DFT results

With r2SCAN, we obtain for the (Si_As–Si_Ga) defect complex in cubic GaAs (charge 0, C3v symmetry, local vibrational mode: the highest of 4, shared by the defect's Si and Si) a harmonic vibrational frequency of 454 cm⁻¹, a harmonic vibrational frequency (64-site supercell, single k-point) of 458 cm⁻¹ and a harmonic vibrational frequency ω after ²⁸Si-to-³⁰Si isotopic substitution of the defect's two Si atoms of 439 cm⁻¹.
With r2SCAN-D4//ωB97X-D3(BJ), we obtain for gaseous MePO3H2 (name: methylphosphonic acid) (remark: this method's mean absolute error is over its lab check's limit) an ionization energy without geometry relaxation of 10.72 eV.
Calculations on InGaZnO4 (amorphous, initially bare) after 2-for-1 substitution of Cl for O at 6.0 O sites per square nanometer (1.16 nm^2 surface supercell) with r2SCAN+rVV10 (remark: a rebuilt layer, which a real surface needn't reach; one patch of a glass that a learned potential made) yield an average Bader charge, before surface modification, on surface In atoms that receive 1 added Cl of 1.92 e, a mean QTAIM (Bader) atomic charge of surface In in the modified surface, 1 added Cl attached of 1.88 e, a mean d(In–O) of intact back bonds, pre-modification, surface In receiving 1 added Cl of 2.130 Å and a final mean length of surviving In–O back bonds at surface In coordinated by 1 added Cl of 2.129 Å.
Calculations on W_Hf in m-HfO2 (spin magnetic moments of 2 and 1 μB in charge states -2 and -3, respectively, metastable in charge state -3) with DD-r2SCAN (remark: one charge is never the lowest (negative U); the same atoms are lower as another defect; from an extrapolated curve; such barriers missed their lab check, and real ones can be far lower) yield a Marcus barrier for electron capture in charge state -2 of 0.14 eV.